First-principles data

1. hydrogen-terminated silicon (111) with one Si-H bond per top-layer atom, etch step (*Si)3Si(OCH3) + H2O(g) → (*Si)2Si(OCH3)(OH) + *SiH (H2O breaking the Si-Si back bond), simulation box with 1.15 nm² in-plane area: r2SCAN+rVV10 length of the newly formed Si–O bond in the product 1.67 Å, length of the newly formed Si–H bond in the product 1.50 Å
2. β-Si₃N₄(101̄0) with NH₂ and NH coverages of 4.5 and 4.5 nm⁻², etch step (*N)3Si(OH) + H2O(g) → (*N)2Si(OH)2 + *NH (H2O breaking the Si-N back bond, with a neighbouring group of the surface as the proton's relay), simulation box with 1.32 nm² in-plane area: r2SCAN+rVV10 length of the newly formed Si–O bond in the product 1.64 Å, new N-H bond length in the product, shorter of two 1.02 Å, d_FS(N-H), longer of two new bonds 1.02 Å
3. α-Al₂O₃(0001) after chlorination, with 5.1 terminal Cl/nm² and 5.1 bridging OH/nm², reaction O-H* + SiCl4 → O-SiCl3* + HCl (first ligand exchange), simulation box cross-sectional area: 1.37 nm2: r2SCAN+rVV10 length of the newly formed Si–O bond in the product 1.63 Å
4. (101) face of α-cristobalite (SiO₂) bearing 4.9 single silanols (≡Si–OH) per square nanometre, reaction O-SiHCl2* + H2O → O-SiCl2(OH)* + H2 (co-reactant's ligand exchange; following O-H* + SiHCl3 → O-SiHCl2* + HCl; the grafted Si is bonded to one O of the surface), simulation box cross-sectional area: 1.63 nm2: r2SCAN+rVV10 length of the newly formed Si–O bond in the product 1.62 Å, length of the newly formed H–O bond in the product 0.97 Å